At the PBEsol+DMFT level, Mn1 Pt7 Si2 (space group I4/mmm, #139) (-1% strain applied along the [001] axis) shows a largest long-lived d-shell local moment in the paramagnetic state of 4.044 μ_B and an instantaneous d-shell moment (maximum over sites) of 4.137 μ_B. According to PBEsol+DMFT, D022 NbAl3 (space group I4/mmm) has a largest long-lived d-shell local moment in the paramagnetic state of 0.000 μ_B, an instantaneous d-shell moment (maximum over sites) of 1.700 μ_B and a quasi-particle mass in units of the bare band mass of 1.085.